{"formula": "clean (110) surface of RuAl", "case": "surface Ru atom (bonded to 6 Al and 4 Ru, and to F and Si of the adsorbate; level with the adsorbate-free surface's top heavy atom) beside intact adsorbed SiF4, coverage 1.00 per nm²", "xc": "PBEsol ΔSCF on r2SCAN+rVV10 geometries", "remark": "its lab check passed, but had no case like this; partly dissociated, with a bond stretched by over 18%; at best metastable, as a reacted form is lower", "core-level Ru 3d5/2 binding-energy shift (relative to the substrate's own line) [eV]": -0.08}